MnGa2SeS3 in P1, #1 (calculated at 600 K) was studied in DFT-r2SCAN, where its heat-carrier mean free path (median) equals 53 nm, its median group velocity of heat-carrying phonons equals 2.5 km s⁻¹ and its τ_median of heat-conducting phonons equals 20 ps.
Ba2Mg2As2O in P6_3/mmc, #194 (calculated at 600 K) was studied in r²SCAN+rVV10, where its heat-carrier mean free path (median) equals 15 nm, its median group velocity of heat-carrying phonons equals 2.0 km s⁻¹ and its τ_median of heat-conducting phonons equals 7.0 ps.
RbZn4P3 in P4/mmm (at 300 K) was studied in DFT-r2SCAN, where its heat-carrier mean free path (median) equals 16 nm, its median group velocity of heat-carrying phonons equals 2.1 km s⁻¹ and its τ_median of heat-conducting phonons equals 6.8 ps.
Within DFT-r2SCAN, MgSc2S4 thiospinel (calculated at 300 K) is found to have a heat-carrier mean free path (median) of 130 nm, a median group velocity of heat-carrying phonons of 3.2 km s⁻¹ and a τ_median of heat-conducting phonons of 27 ps.